| compound | method | remark | result |
|---|---|---|---|
| reaction Ru(C2H5)Cp(CO)2* → Ru(C2H5)Cp(CO)* + CO* on Ru(10-15) | harmonic transition-state theory on optB88-vdW//rev-vdW-DF2 | the same calculation in rev-vdW-DF2 missed its lab check on barriers | base-10 logarithm of the forward reaction rate constant in s⁻¹ at 200 °C 10.2; base-10 logarithm of the forward reaction rate constant in s⁻¹ at 300 °C 10.7; base-10 logarithm of the forward reaction rate constant in s⁻¹ at 400 °C 11.0; lg(k_rev/s⁻¹) at 300 °C, site-normalised, unit coverages -4.6; log10 of the reaction probability per incident gas molecule at 300 °C 0.0 |
| the reaction MoO(CH2CHCH2)* → MoO* + CH2CHCH2* on Mo(321) | harmonic transition-state theory on rev-vdW-DF2 | this method missed its lab check on barriers | base-10 logarithm of the forward reaction rate constant in s⁻¹ at 200 °C 8.3; base-10 logarithm of the forward reaction rate constant in s⁻¹ at 300 °C 9.2; base-10 logarithm of the forward reaction rate constant in s⁻¹ at 400 °C 9.7; lg(k_rev/s⁻¹) at 300 °C, site-normalised, unit coverages 5.8 |
| H loss from cyclo[CH2CH2CH2CHCH]* to the surface, giving cyclo[CH2CH2CHCHCH]* + H*, on Rh(111) | harmonic transition-state theory on optB88-vdW//rev-vdW-DF2 | the same calculation in rev-vdW-DF2 missed its lab check on barriers | base-10 logarithm of the forward reaction rate constant in s⁻¹ at 200 °C 8.3; base-10 logarithm of the forward reaction rate constant in s⁻¹ at 300 °C 9.1; base-10 logarithm of the forward reaction rate constant in s⁻¹ at 400 °C 9.7; lg(k_rev/s⁻¹) at 300 °C, site-normalised, unit coverages 6.7; log10 of the reaction probability per incident gas molecule at 300 °C 0.0 |